Calculated properties

(11-20)-oriented Cu2AsCl surface [P3m1, no. 156], 10.0 Å film by DFT-r2SCAN (remark: doubtful) => density of states within about 0.2 eV of the Fermi level 0.314 states/eV per atom
(100)-oriented CuClI surface [P-1, no. 2], 16.2 Å film by DFT-HSE06 => calculated band gap 0.0 eV
(100)-oriented NbWMo3 surface [I4mm, no. 107], 9.5 Å film by DFT-PBEsol => density of states within about 0.2 eV of the Fermi level 0.978 states/eV per atom
(010)-oriented WRh2Co surface [Ama2, no. 40], 9.2 Å film by optB88-vdW => density of states within about 0.2 eV of the Fermi level 1.145 states/eV per atom, spin polarisation near the Fermi level 6.36 %
(110)-oriented pyrite-type GeN2 surface [Pa-3, no. 205], 6.6 Å film by TPSS => work function 4.9 eV
Ba2CaFeO6 [Fm-3m, no. 225] by DFT-HSE06 (remark: doubtful: it includes the strain energy of another functional's geometry) => energy of formation -2.1 eV per atom
MnCo2Se6 [C2/m], sheet, 1 layer by r²SCAN+rVV10 => net moment 0.3 μB per atom
Hf3Te2 [I4/mmm, no. 139] by HSE06+D3(BJ) (remark: doubtful: it includes the strain energy of another functional's geometry) => energy of formation -0.8 eV per atom